Compound	Symmetry	Case	Method	Result
yttrium scandium copper sulfide (YSc4CuS8)	R3m	-	DFT (r2SCAN)	unit-cell parameter a 7.515 Å; lattice parameter c 18.76 Å
W-Pt-Cu-Al compound W4PtCuAl10	Fmmm	-	DFT (r2SCAN)	unit-cell parameter a 7.589 Å; unit cell dimension b 7.594 Å; lattice parameter c 16.43 Å
B2 MnPd	Pm-3m	Ni substituting for Pd, 1 in 16	DFT (PBEsol)	unit-cell parameter a 3.040 Å; doped-site bond distance d_avg, averaged over the 8 nearest neighbours 2.559 Å; lattice volume change on a per-atom basis -1.048 %
magnesium hafnium carbide (MgHf2C)	R3m	Cl on the C site, 1 out of 7	DFT (r2SCAN)	unit-cell parameter a 3.314 Å; lattice parameter c 23.34 Å; doped-site bond distance d_avg, averaged over the 6 nearest neighbours 2.448 Å; lattice volume change on a per-atom basis 1.467 %